DFT results

Crystal & Method & Shortest Al–Ru bond length between adsorbate and surface [angstrom] & Nearest-neighbour distance from adsorbate Al to surface Al [angstrom] & max. C-C bond length (adsorbate) [angstrom] & Longest intra-adsorbate Al-C bond length [angstrom] \\
\hline
Al(EtCp) adsorbed on Al-terminated RuAl(100) & rev-vdW-DF2 & 2.34 & 2.87 & 1.53 & 2.30 \\